Computed values

the reaction Ru(PhEt)(chd)* → Ru(cyclo[CH2CHCHCHCHCH])(PhEt)* + H* on Ru(0001) precovered with 5.0 H per nm², 1.59 nm² cell, PhEt: ethylbenzene, chd: 1,3-cyclohexadiene / RPBE//rev-vdW-DF2 (remark: the search may have missed a lower arrangement of the layer) / ΔΔE_TS (covered − clean, each vs. gas phase): 0.36 eV
*MoCl5 → *MoCl4 + *Cl on Mo(110) predosed with oxygen to 10.7 atoms nm⁻², A = 1.12 nm² / rev-vdW-DF2 (remark: this method missed its lab check on clean surfaces' barriers; the layer has a lower arrangement that the search missed; the layer rearranges into a higher form than its reference, and a lower one may exist; the clean surface's value is doubtful; further bonds break past the saddle) / ΔΔE_TS (covered − clean, each vs. gas phase): 4.25 eV